First-principles data

| formula | space group | theory | remark | formation enthalpy [eV atom⁻¹] |
|---|---|---|---|---|
| SrSbSe2F | P4/nmm | r²SCAN+D3(BJ) | - | -1.9 |
| beta-ruthenium tetraphosphide | P-1 | DFT-LDA | doubtful: it includes the strain energy of another functional's geometry | -0.5 |